Calculated properties

| crystal | system | functional | remark | ¹⁷O QCC (C_Q) [MHz] | quadrupolar asymmetry parameter ηQ |
|---|---|---|---|---|---|
| amorphous InGaZnO4 of low density (4.75 g/cm³) | O atom (bonded to 1 In and 2 Ga at 1.83 to 2.12 Å), defect-free, quenched sample 2 | r2SCAN | such values missed their lab check; a learned potential made the glass | 4.93 | 0.78 |